Calculated properties

r2SCAN gives the α-Bi2Pd(010) surface (4.3 Å film) a density of states within about 0.2 eV of the Fermi level of 0.533 states/eV per atom.
PBEsol predicts that a film, in (0001) orientation, of Mn3Ir (about 8 Å thick) has a density of states within about 0.2 eV of the Fermi level of 1.196 states/eV per atom.
r2SCAN gives the (110) surface of TiVCN (P4/mmm) (8.3 Å film) a density of states within about 0.2 eV of the Fermi level of 0.587 states/eV per atom.
PBE predicts that the (010) surface of Ni2GeSi (Pmn21) (10.7 Å film) has a density of states within about 0.2 eV of the Fermi level of 0.438 states/eV per atom.
WC gives a two-dimensional structure of 1T-PtSSe (4 layers) (remark: doubtful) a density of states within about 0.2 eV of the Fermi level of 0.159 states/eV per atom.
PBE predicts that the VW(010) surface (Cmmm, orthorhombic) (11.0 Å film) has a density of states within about 0.2 eV of the Fermi level of 0.870 states/eV per atom.
PBEsol predicts that the CaN2(100) surface (I4/mmm, tetragonal) (9.0 Å film) has a density of states within about 0.2 eV of the Fermi level of 0.582 states/eV per atom.
PBE gives a film, in (110) orientation, of PdHg (about 11 Å thick) a density of states within about 0.2 eV of the Fermi level of 0.355 states/eV per atom.
PBE predicts that the (001) surface of W2Mo (Fmmm) (6.7 Å film) has a density of states within about 0.2 eV of the Fermi level of 0.949 states/eV per atom.
r²SCAN+D3(BJ) gives a sheet of SnCuO2 (P4mm) (4 layers) (remark: doubtful) a density of states within about 0.2 eV of the Fermi level of 0.263 states/eV per atom.
PBEsol predicts that the (001) surface of CrB-type SrSi (Cmcm) (6.1 Å film) has a density of states within about 0.2 eV of the Fermi level of 1.088 states/eV per atom.
PBEsol gives the AgCu(11-20) surface (P3m1, trigonal) (4.1 Å film) a density of states within about 0.2 eV of the Fermi level of 0.283 states/eV per atom.
PBE predicts that the (111) surface of Fe (Fm-3m) (7.9 Å film) (remark: doubtful) has a density of states within about 0.2 eV of the Fermi level of 2.440 states/eV per atom.
PBE gives the (110) surface of γ-TiAl (P4/mmm) (12.0 Å film) a density of states within about 0.2 eV of the Fermi level of 0.955 states/eV per atom.
PBEsol gives the AuCuAl4(100) surface (I422, tetragonal) (9.2 Å film) a density of states within about 0.2 eV of the Fermi level of 0.355 states/eV per atom.
PBEsol gives TaAsP (C2/m, monoclinic) a density of states within about 0.2 eV of the Fermi level of 0.102 states/eV per atom, a shear modulus (Hill average) of 111.7 GPa, a Young's modulus (Hill average) of 272.6 GPa, a Poisson's ratio (Hill average) of 0.221, a longitudinal speed of sound in a polycrystal of 5.691 km/s and a transverse speed of sound in a polycrystal of 3.407 km/s.
optB86b-vdW gives CoPtGeSi (P21, monoclinic) a density of states within about 0.2 eV of the Fermi level of 0.545 states/eV per atom.
r²SCAN+D3(BJ) predicts that the (0001) surface of Cs (P63/mmc) (13.2 Å film) has a density of states within about 0.2 eV of the Fermi level of 1.169 states/eV per atom.
rev-vdW-DF2 predicts that WC-type MoP has a density of states within about 0.2 eV of the Fermi level of 0.383 states/eV per atom and a mean Fermi velocity of 6.284 10⁵ m/s.
PBEsol gives the NiFe(10-10) surface (R-3m, rhombohedral) (3.6 Å film) a density of states within about 0.2 eV of the Fermi level of 1.193 states/eV per atom, a spin polarisation near the Fermi level of -70.44 % and a largest spin moment on one atom of 2.848 μB.
PBE gives the WRu(11-20) surface (R-3m, rhombohedral) (4.1 Å film) a density of states within about 0.2 eV of the Fermi level of 0.994 states/eV per atom.
vdW-DF predicts that the Ti2CN(11-20) surface (R-3m, rhombohedral) (4.5 Å film) has a density of states within about 0.2 eV of the Fermi level of 0.440 states/eV per atom.
PBE+D3 predicts that the CuSe(110) surface (F-43m, cubic) (9.6 Å film) has a density of states within about 0.2 eV of the Fermi level of 0.769 states/eV per atom.
PBE predicts that the (11-20) surface of delta-WN (P-6m2) (4.3 Å film) has a density of states within about 0.2 eV of the Fermi level of 0.659 states/eV per atom.